DFT results

Ag1 Cl1 Ga2 S3 (Cm, no. 8) was studied in r²SCAN, where its average distance from the Cl site to its 2 nearest neighbors equals 2.448 angstrom.
La1 P1 S1 (Pnma, no. 62) (uniaxially strained by +1.5% along [100]) was studied in HSE06, where its V/N equals 23.1 Å³ per atom.
Within HSE06, Cr1 Fr1 S2 (R-3m, no. 166) is found to have an effective mass of electrons of 0.44 m0.
Within PBEsol, Ag1 Nb1 Pd1 (I4mm, no. 107) (lattice fixed to that of ZrPdAg) is found to have a mean Fermi velocity ⟨vF⟩ of 1.655 10⁵ m/s, a single-crystal elastic constant C11 of 123.9 GPa, a single-crystal elastic constant C12 of 146.1 GPa, a single-crystal elastic constant C13 of 88.90 GPa, a single-crystal elastic constant C33 of 208.4 GPa and a single-crystal elastic constant C44 of 57.16 GPa.
Ba2 O6 Sr1 U1 (R-3, no. 148) was studied in HSE06, where its calculated band-gap energy equals 4.21 eV.
Al5 Mn2 Mo1 (I4/mmm, no. 139) was studied in HSEsol, where its net magnetization equals 0.83 μB per atom.
Within PBEsol+SOC, Co2Ag3Al3 (P4/mmm) (at 5 GPa) is found to have a net magnetization of 0.10 μB per atom.
Within vdW-DF, H2 Pb1 S2 (P-3m1, no. 164) is found to have a Voigt–Reuss–Hill shear modulus of 6.65 GPa, a Young's modulus (Voigt–Reuss–Hill average) of 17.66 GPa, a single-crystal elastic constant C11 of 33.29 GPa, a single-crystal elastic constant C12 of 22.02 GPa and a single-crystal elastic constant C13 of 10.58 GPa.
Within MACE-MPA-0 (machine-learned potential), Al2 Eu1 Pt1 (R-3m, no. 166) (remark: without LO-TO splitting) is found to have a top zone-centre optical mode of 337 cm⁻¹.
Within r²SCAN, Cd6 Mg2 S5 Se3 (P3m1, no. 156) is found to have a V/N of 26.0 Å³ per atom.
Within PBEsol, Pb1 Pt3 Sb1 Zn1 (Cm, no. 8) is found to have a DOS near EF (about ±0.4 eV) of 0.369 states/eV per atom and a relative energy vs. Amm2 ordering of -9.183 meV/atom.
Within r²SCAN+rVV10, Ge4SiC5 (R3m) is found to have an a-axis lattice constant of 3.024 angstrom, a unit cell dimension c of 47.54 angstrom, a volumetric mass density of 5.010 g/cm³, an average distance from each atom to its closest neighbor of 1.883 angstrom, a shortest center-to-vertex distance in the Si coordination polyhedron of 2.451 angstrom and a longest Si–X distance (X = first-shell neighbor) of 2.451 angstrom.
Within PBEsol, Co5 Ir2 Pt3 (P3m1, no. 156) is found to have an E_f of 0.10 eV/atom.
Sn2 Te3 (P1, no. 1) ((001) plane strained biaxially by +0.5%) was studied in r²SCAN, where its V/N equals 34.8 Å³ per atom.
Al1 Ga3 Se4 Sn4 (Pm, no. 6) was studied in HSE06 (remark: doubtful: it includes the strain energy of another functional's geometry), where its E_f equals -0.30 eV/atom.
As1 Fe1 Mn2 (F-43m, no. 216) (uniaxially strained by +1% along [111]) was studied in PBEsol, where its net magnetization equals 0.75 μB per atom.
Nb1 Rb3 Se3 Te1 (Cmc2₁, no. 36) (Cm site ordering, fraction of unlike pairs = 40%) was studied in HSE06, where its relative energy vs. R3m ordering equals -0.768 meV/atom.
VMoS2Se2 (R3m) (-2.4% biaxial strain in the (0001) plane) was studied in HSE06+D3(BJ), where its highest spin moment of any atom equals 1.143 Bohr magnetons.
Within SCAN, Mn2B (I4/mcm) (-3% uniaxial strain along [100]) is found to have a DOS near EF (about ±0.2 eV) of 0.802 states/eV per atom.
Al1 O2 S1 Y1 (P4mm, no. 99) ((001) plane strained biaxially by -1.2%) was studied in HSE06, where its a-axis lattice constant equals 3.599 angstrom, its unit cell dimension c equals 5.509 angstrom, its volumetric mass density equals 4.188 g/cm³, its average distance from each atom to its closest neighbor equals 2.035 angstrom, its shortest center-to-vertex distance in the Al coordination polyhedron equals 1.878 angstrom and its longest Al–X distance (X = first-shell neighbor) equals 1.878 angstrom.
In2 Nb1 O8 V1 (P2, no. 3) was studied in CHGNet 0.3.0 (machine-learned potential) (remark: without LO-TO splitting), where its top zone-centre optical mode equals 694 cm⁻¹.
Pb2 S3 Sn2 Te1 (Pmm2, no. 25) was studied in LDA (remark: doubtful: it includes the strain energy of another functional's geometry), where its E_f equals -0.44 eV/atom.
Br2 Ge1 I2 Rb2 (I4/mmm, no. 139) was studied in HSE06, where its effective mass of electrons equals 0.21 m0.
Co7 Mo6 (R-3m, no. 166) (at 4.5 gigapascals) was studied in PBEsol+DMFT, where its largest lasting magnetic moment of any d shell in the paramagnetic regime equals 0.461 Bohr magnetons, its max. instantaneous d moment equals 1.777 Bohr magnetons and its ratio of the quasiparticle effective mass to the band mass equals 1.378.